crystal, symmetry, system, theory, remark, result
Hf2AlC MAX phase, P63/mmc, "(10-10)-oriented surface, 11.2-Å-thick slab", r2SCAN, -, surface energy σ 2.58 J m-2
CoPtNi5, R3m, -, PBEsol, without LO-TO splitting, ω_max(Γ) 297 cm⁻¹